1. FePd3Ti4(110) surface (P4/mmm, tetragonal), 4.0 Å thin film: DFT-r2SCAN (remark: doubtful) magnetization M 0.26 μ_B/atom